First-principles data

A (001) thin film of VCuAl (~8 Å thick, outermost Cu replaced by Mn) was studied in DFT-r2SCAN, where its density of states within about 0.2 eV of the Fermi level equals 0.558 states/eV per atom, its spin polarisation near the Fermi level equals -10.04 % and its largest spin moment on one atom equals 4.055 μB.
Within DFT-r2SCAN, the (110) CoAgCu4 surface (space group P4mm, #99) (5.5 Å thick) is found to have a density of states within about 0.2 eV of the Fermi level of 0.381 states/eV per atom and a largest spin moment on one atom of 1.999 μB.
Within vdW-DF-C09, the (100) RhCu5 surface (space group Cmmm, #65) (3.7 Å thick) (remark: doubtful) is found to have a density of states within about 0.2 eV of the Fermi level of 0.583 states/eV per atom.
Within r²SCAN+SOC, the (11-20) TiAuAl surface (space group P-6m2, #187) (6.5 Å thick) is found to have a density of states within about 0.2 eV of the Fermi level of 1.043 states/eV per atom.
Within r²SCAN+rVV10, the (110) Hf2FeCu surface (space group Fm-3m, #225) (4.5 Å thick) is found to have a density of states within about 0.2 eV of the Fermi level of 0.946 states/eV per atom, a spin polarisation near the Fermi level of -22.13 % and a largest spin moment on one atom of 1.740 μB.
Within DFT-r2SCAN, the (010) ordered MgHf0.5Zr1.5N3 surface (space group C2/m, #12) (4.8 Å thick) is found to have a density of states within about 0.2 eV of the Fermi level of 0.313 states/eV per atom.
beta-niobium hemicarbide (space group P-31m, #162) was studied in DFT-r2SCAN, where its density of states within about 0.2 eV of the Fermi level equals 0.421 states/eV per atom.
Within DFT-r2SCAN, the (001) LaIrAl2 surface (space group Cmcm, #63) (7.3 Å thick) is found to have a density of states within about 0.2 eV of the Fermi level of 0.593 states/eV per atom.